Crystal; Case; Functional; Remark; Result
CH3NC(CH3)NCH(ads) → CH3NC(CH3)NC(ads) + H(ads) on the Ru(10-15) surface; -; optB88-vdW//rev-vdW-DF2; not checked against measurements; reaction energy with each species adsorbed separately -0.41 eV
amorphous In-Ga-Zn-O (In:Ga:Zn = 1:2:1); "In atom (bonded to 6 O; 3.59 Å from the defect) at interstitial H (charge -1; as a hydroxyl; nearest metals Ga at 2.5 Å, Ga at 2.6 Å, Ga at 2.6 Å, In at 2.7 Å and Ga at 3.4 Å)"; DFT-r2SCAN; "not checked against measurements; a learned potential made the glass; metals trap two of the electrons, and in HSE06 such forms are almost never as stable as charge +1; includes a lasting rearrangement of the glass; without the cell's charged background, about 0.2 eV higher per unit of positive charge; with the core hole its sign may differ"; "In 1s binding energy shift in the initial-state approximation, relative to the In mean in the pristine film -0.17 eV; defect-induced initial-state shift in the In 1s binding energy of the same atom -0.03 eV"